Simulation summary

Within r²SCAN+rVV10, MoF6 adsorbed on AlN(0001), with NH2 on three in four of the top Al atoms and NH3 on the rest (coverage 1.00 per nm², intact) (remark: the gap nearly closes, so it's sensitive to the cell and method; the slab has an unscreened polarization field) is found to have a shortest nonbonded distance from adsorbate Mo to surface N of 3.74 Å and a largest change in Mo-F bond length on adsorption of 0.044 Å.